tetragonal ZrPd₅As (No. 123) was studied in PBEsol+DMFT, where its largest lasting moment of a d shell in the paramagnet equals 0.016 μB, its largest instantaneous moment of a d shell equals 0.746 μB and its mass enhancement of the quasiparticles equals 1.025.

Within hybrid DFT (HSE06), monoclinic Cs₂Na₃LiAs₂ (No. 6) is found to have a formation energy of -0.46 eV per atom.

tetragonal Y₂SiTe (No. 123) was studied in TM, where its density of states within about 0.2 eV of the Fermi level equals 0.257 states/eV per atom and its mean Fermi velocity equals 5.039 10⁵ m/s.

Within DFT (r2SCAN), Al4P2AsSb (I-4) is found to have a formation energy of -0.56 eV per atom.

half-Heusler NbIrSn (under biaxial strain of -1.6% in the (001) plane) was studied in PBEsol+DMFT, where its largest lasting moment of a d shell in the paramagnet equals 0.044 μB and its largest instantaneous moment of a d shell equals 1.706 μB.

orthorhombic InGa₃NP₂As (No. 25) was studied in DFT-PBEsol, where its lowest optical phonon at the zone centre (negative if imaginary) equals 72.85 cm⁻¹.

tetragonal Ba₂IrZnN (No. 123) was studied in DFT (LDA), where its volume equals 23.4 Å³ per atom.

Within DFT (r2SCAN), tetragonal Ba₂MgSe₂Cl₂ (No. 139) is found to have a volume of 30.6 Å³ per atom.

Within AM05, tetragonal Ta₂Pt₃ (No. 139) is found to have a volume of 15.6 Å³ per atom.

hexagonal CaGe₂Si₂ (No. 194) was studied in DFT (r2SCAN) (remark: doubtful: it includes the strain energy of another functional's geometry), where its formation energy equals -0.05 eV per atom.

Within DFT-PBEsol, rhombohedral CuInTe₂ (No. 160) is found to have a density of states within about 0.2 eV of the Fermi level of 0.135 states/eV per atom.

tetragonal ordered Hf₀.₅Ti₁.₅Ge (No. 107) was studied in DFT (r2SCAN), where its density equals 7.630 g/cm³, its mean distance to the nearest neighbour equals 2.687 Å, its lattice constant a equals 3.735 Å, its lattice constant c equals 14.59 Å and its mean distance from the Hf site to its 5 nearest neighbours equals 2.719 Å.

SrPdBr6 (R-3) was studied in DFT-PBEsol (remark: doubtful), where its static dielectric constant equals 11.1.

cubic MgHe₂TiF₆ (No. 225) was studied in r²SCAN+D3(BJ), where its static dielectric constant equals 6.1.

tetragonal TaNb₃W₂Mo₂ (No. 107) was studied in hybrid DFT (HSE06), where its volume equals 16.5 Å³ per atom.

Within PBEsol+D3, monoclinic HgSb₂Se₂Cl₂ (No. 12) (under biaxial strain of +0.8% in the (001) plane) is found to have a calculated smallest direct gap of 0.937 eV.

Ta (Im-3m) (+2% uniaxial strain along [001], other dimensions held) was studied in EAM (force field), where its energy relative to the unstrained cell equals 6.514 meV/atom and its uniaxial stress, positive in tension equals 6.245 GPa.

Within DFT-PBEsol, rhombohedral ordered Mg₀.₆Zn₀.₄Se (No. 166) is found to have a bulk modulus of 71 GPa.

NaGaSe2 (I-42d) was studied in DD-r²SCANH, where its calculated smallest direct gap equals 3.498 eV.

monoclinic Bi₃SbO₄F₄ (No. 8) was studied in DFT (LDA), where its volume equals 14.1 Å³ per atom.

Within MACE-MPA-0 (machine-learned potential), trigonal Y₃AsBi₂ (No. 164) is found to have a lowest optical phonon at the zone centre (negative if imaginary) of 67.48 cm⁻¹.

Within DFT (r2SCAN), Ag2ScGaSSe3 (P1) is found to have a lowest optical phonon at the zone centre (negative if imaginary) of 23.50 cm⁻¹.

Within DFT (r2SCAN), orthorhombic Hg₃SSeTe (No. 44) is found to have a calculated band gap of 0.00 eV.

tetragonal CsMgTlF₄ (No. 107) was studied in PET-MAD-S 1.6 (machine-learned potential) (remark: without LO-TO splitting), where its highest zone-center phonon equals 482 cm⁻¹.